DFT results

| crystal | case | method | remark | result |
|---|---|---|---|---|
| pristine ruthenium (0001) substrate | F atom (bonded to C; F-C 1.35 Å; one of 2 alike) of intact adsorbed hexafluorobutadiene, adsorbed at an areal density of 0.99/nm² | PBEsol ΔSCF on r2SCAN+rVV10 geometries | not checked against measurements | E$_B$(F 1s) plus adsorbate-free surface work function, minus E$_B$ of F bonded to C in gaseous C$_4$F$_6$ (F–C 1.31 Å) -3.59 eV |
| clean m-HfO$_2$($\bar{1}$11) | F atom (in F4Ta; bonded to Ta, and to Hf of the surface; F-Ta 2.00 Å, F-surface Hf 2.20 Å) of reacted TaF5 (split into F4Ta (on Hf and O) and F (on Hf)), adsorbed at an areal density of 0.76/nm² | r2SCAN ΔSCF on r2SCAN+rVV10 geometries | not checked against measurements; other products may be lower | F 1s core-level shift vs. the mean of the 5 F atoms bonded to Ta in gas-phase TaF$_5$ -2.37 eV; F 1s CLS, initial-state component, relative to F bonded to Ta in TaF$_5$(g), 5-atom mean -0.86 eV; screening-induced part of the F 1s core-level shift relative to the average of 5 F atoms bonded to Ta in free TaF$_5$ molecules -1.51 eV |
| (0001) face of beta-Si$_3$N$_4$ bearing 6.0 NH$_2$ and 6.0 NH species per square nanometre | F atom (in C5HF6O2, which has no bond to the surface; bonded to C; one of 6 alike) of reacted hexafluoroacetylacetone (enol) (split into C5HF6O2 (with no bond to the surface) and H (on N)), adsorbed at an areal density of 0.67/nm² | PBEsol ΔSCF on r2SCAN+rVV10 geometries | not checked against measurements; other products may be lower | F 1s chemical shift relative to F bonded to C in gas-phase Hhfac, mean over 6 alike atoms -2.46 eV |
| pristine molybdenum (110) substrate | F atom (bonded to C, and to Mo of the surface; one of 2 alike) of intact adsorbed CF2, adsorbed at an areal density of 0.89/nm² | r2SCAN ΔSCF on r2SCAN+rVV10 geometries | not checked against measurements; at best metastable, as a reacted form is lower | F 1s BE shift (after adding the work function of the surface without adsorbates, reference: F attached to C in CF$_2$ vapor) -4.80 eV; F 1s BE shift, initial-state part (adsorbate-free surface WF added, reference: F bonded to C in gas-phase CF$_2$) -0.65 eV; F 1s BE shift due to final-state effects, referenced to F bound to C in CF$_2$ vapor (WF of the adsorbate-free surface added to the BE) -4.15 eV |
| bare TiN(100) surface | F atom (bonded to Ta) of intact adsorbed TaF5, adsorbed at an areal density of 0.86/nm² | r2SCAN ΔSCF on r2SCAN+rVV10 geometries | not checked against measurements | ΔE$_B$(F 1s) + Φ(adsorbate-free surface), relative to the average over 5 F bonded to Ta in gaseous TaF$_5$ -5.48 eV; initial-state part of the F 1s shift (relative to F bonded to Ta in gaseous TaF5, a mean over 5 such atoms, after adding the adsorbate-free surface's work function) -2.87 eV; final-state (screening) part of the F 1s shift (relative to F bonded to Ta in gaseous TaF5, a mean over 5 such atoms, after adding the adsorbate-free surface's work function) -2.61 eV |
| hydroxylated h-La$_2$O$_3$(0001) with 10.0 OH nm⁻² | F atom (bonded to 3 La of the surface) of reacted XeF2 (split into Xe (with no bond to the surface) and 2 × F (on La)), adsorbed at an areal density of 0.83/nm² | PBEsol ΔSCF on r2SCAN+rVV10 geometries | not checked against measurements; one of several forms of this termination; the surface is metastable, as it has a lower form; other products may be lower; a little less sure, as it converged slowly | F 1s binding energy shift relative to F bonded to Xe in gas-phase XeF$_2$ -4.01 eV |
| bare GaN(10-10) | F atom (in F3S; bonded to S; F-S 1.67 Å) of reacted SF6 (split into F3S (on N), F (on N) and 2 × F (on Ga)), coverage 1.01 per nm² | PBEsol ΔSCF on r2SCAN+rVV10 geometries | not checked against measurements; other products may be lower | F 1s binding energy shift relative to F bonded to S in gas-phase SF$_6$ -4.97 eV |